Computed values

crystal, symmetry, system, functional, remark, separation of the neighboring copper atoms pulled apart most under tensile loading to 12.5% strain [Å], separation of the neighboring copper atoms pulled apart most under tensile loading to 15% strain [Å], separation of the neighboring copper atoms pulled apart most under tensile loading to 17.5% strain [Å], separation of the neighboring copper atoms pulled apart most under tensile loading to 20% strain [Å], separation of the neighboring copper atoms pulled apart most under tensile loading to 22.5% strain [Å], separation of the neighboring copper atoms pulled apart most under tensile loading to 25% strain [Å]
copper, "Fm-3m, #225", "tensile axis [100], superimposed isotropic tension held at 2 GPa, remaining stresses relaxed, with the hydrostatically expanded crystal as the stress and strain reference", r²SCAN, past the first instability in r2SCAN, 2.656, 2.685, 2.715, 2.747, 2.779, 2.812